Simulation summary

- elementary step CH3CH2OH* ⟶ CH2CH2OH* + H* on a Ru(0001) surface precovered with hexafluoroacetylacetonate at 1.3 nm⁻², 1.59 nm² cell, hfac: hexafluoroacetylacetonate: RPBE//rev-vdW-DF2 (remark: the clean surface's cell may differ in width) transition-state energy relative to that on the clean surface, both referenced to the gas phase -0.21 eV
- beta-Si3N4 (space group P63/m), B on Si's site next to Si on N's site, on the N site with 3 Si neighbours at a mean 1.73 Å, net spin 0 μB at charge +2 and 1 μB at charge +1: DD-r²SCAN (+2/+1) thermodynamic transition level above the valence band edge 1.99 eV, (+2/+1) thermodynamic transition level below the conduction band edge 4.96 eV
- reaction Ti(CH3CH(CH3)O)3* → TiO(CH3CH(CH3)O)2* + CH3CHCH3* on N/Ti-terminated TiN(100): r²SCAN+rVV10//rev-vdW-DF2 (remark: this method puts whole depositions too far uphill) reaction energy for separately adsorbed reactants and products -0.97 eV
- amorphous In-Ga-Zn-O (In:Ga:Zn = 2:3:1), O atom (bonded to 1 In, 2 Ga and 1 Zn; to 1 In, 1 Ga and 1 Zn without the defect; 3.61 Å from the defect) at an O vacancy holding one H (charge -1; as H on metal; the missing O was bonded to 1 In, 2 Ga and 1 Zn; nearest metals Zn at 1.6 Å, Ga at 2.0 Å, Ga at 2.1 Å, In at 2.5 Å and Ga at 2.9 Å): r2SCAN (remark: not checked against measurements; a learned potential made the glass; it may ionize in a larger cell; metals trap two of the electrons, and in HSE06 such forms are almost never as stable as charge +1; without the cell's charged background, about 0.2 eV higher per unit of positive charge; with the core hole its sign may differ) initial-state O 1s binding energy relative to the average for oxygen in the defect-free film -0.29 eV, O 1s binding energy shift in the initial-state approximation, relative to the same atom without the defect 0.18 eV
- monoclinic ZrO2 (space group P21/c), Ag on Zr's site, charge 0, spin 1/2, about C1 symmetry, nucleus: O with 3 Zr at 2.08 to 2.18 Å, 2.7 Å from the atom with the most spin: r²SCAN on HSE06 geometries (remark: a lower, rearranged state exists; in a test radical the isotropic part was over 25% off the all-electron value) ¹⁷O hyperfine coupling (A_xx + A_yy + A_zz)/3 -5.00 MHz, ¹⁷O dipolar hyperfine coupling T (A∥ = a_iso + 2T) -5.12 MHz
- ZnSnO3 (amorphous), reaction Zn-O + NH3 → Zn-NH2 + H-O of one molecule with one Zn-O bond, one site chosen for a low-lying TS, bond length 1.92 Å, attacked Zn neighbors: 4 O, leaving O neighbors: 2 Zn + 1 Sn, angles to the bond: 123°, 125°: rev-vdW-DF2 on r²SCAN+rVV10 geometries (remark: barely checked against measurements; a learned potential made the glass; other bonds change too; probably about 0.2 eV too low, to judge by coupled cluster on molecules; the search is unsure in glasses with a metal; includes the molecule's move from another atom, where it may react more easily; the attacked bond doesn't fully break) ΔE‡ relative to the molecule's lowest minimum beside the bond 0.78 eV
- ZnGaInO4 (space group P2/m, monoclinic), Ga-site Ir, Ga and Zn ordered in rows, charge 0, spin 1, about Cs symmetry, nucleus: Ga with 5 O at 1.91 to 2.04 Å, 3.12 Å from the atom with the most spin: HSE06 (remark: the isotropic part lacks core polarization) isotropic hf interaction constant a of ⁶⁹Ga -14.5 MHz, b(⁶⁹Ga) (axial hf term, A∥ = a + 2b) 0.37 MHz
- ordered AlSb0.5As0.5 (space group P-4m2, tetragonal), Al-site Ti, ordered phase of the alloy: r²SCAN+rVV10 (remark: the spin is unsure) no. of unpaired electrons for defect charge +1 0.0, no. of unpaired electrons for defect charge 0 1, no. of unpaired electrons for defect charge -1 2, Ti local moment for q = 0 (PAW sphere) 0.89 μ_B, Ti local moment for q = -1 (PAW sphere) 1.50 μ_B
- amorphous In-Ga-Zn oxide (In:Ga:Zn = 2:1:2), O atom (bonded to 2 In, 1 Ga and 1 Zn; 2.69 Å from the defect) at interstitial H (charge -1; as a hydroxyl; nearest metals In at 2.7 Å, Zn at 2.7 Å, Zn at 2.7 Å, Ga at 2.9 Å and Zn at 3.0 Å): HSE06 on r²SCAN geometries (remark: such values missed their lab check; a learned potential made the glass; metals trap two of the electrons, and in HSE06 such forms are almost never as stable as charge +1; includes a lasting rearrangement of the glass) ¹⁷O quadrupolar coupling constant C_Q 2.57 MHz
- perfect crystal of fcc Cu, strained along the (551) normal at 0 K, transverse cell clamped, shear-free, in the smallest cell so no slip can occur: r2SCAN (remark: not checked against measurements) ideal tensile strength (ITS, max. normal stress) 22.0 GPa
- m-HfO2, C-W pair (C(O)–W(Hf)), lowest formation energy configuration for each q: r2SCAN (remark: not checked against measurements) relaxation volume in charge state -1 with the Fermi level at the valence band maximum 4.3 Å^3, relaxation volume (charge state -1, electron reservoir at the CBM) 3.4 Å^3
- Cl_O defect in a-In-Ga-O (In/Ga = 1/1), on a fourfold-coordinated O site with Ga (1.98, 2.04 Å) and In (2.16, 2.54 Å) neighbors in the defect-free host: HSE06 (relaxed in HSE06) (remark: a learned potential made the glass; not checked against measurements; one site in one model) Fermi level, counted upwards from the conduction band minimum, at which the ion takes two electrons and parts into a neutral O vacancy and a distant ion (charge +1) 1.14 eV